CSe2 [Cmce], no spin; r2SCAN+rVV10; volume: 28.3 Å^3/atom
AlMnTa [Imma], (211) slab; r²SCAN; surface energy γ: 2.37 J/m2
AlFeCu2S4 [I-42m]; HSE06; computed band gap: 1.37 eV
K2NiF4-type RuBa2O4; r²SCAN (remark: the magnetic order is undecided); site magnetic moment (max.): 1.15 μB; μ_0M_s: 0.22 T; spin polarization ratio at the Fermi energy (absolute value): 92 %; magnetic energy difference ΔE = E_other − EFM (lowest-energy other order): 3 meV per magnetic atom